First-principles data

With DFT-r2SCAN, we obtain for monoclinic Y₅Sc₃As₄P₄ [C2/m, #12] a computed bandgap energy of 0.0 eV. With DFT-r2SCAN, we obtain for an As atom occupying a Te lattice site in cubic Ag₃VTe₄ [P4̄3m, #215] (1 in 16) (remark: doubtful) a substitutional energy of 0.9 eV. With DFT-HSE06, we obtain for the (1 0 0) facet of orthorhombic Ag₂SiSe₃ [Cmc2₁, #36] (12.0 Å film) a specific surface energy of 0.1 J m-2. Calculations on an As atom occupying an O lattice site (site 4 of 5) in monoclinic Bi₂Se₃O₁₀ [C2/c, #15] (1 in 20) with TPSS yield a net spin magnetisation per cell of 1 μ_B and a maximum local spin moment of 0.385 μ_B.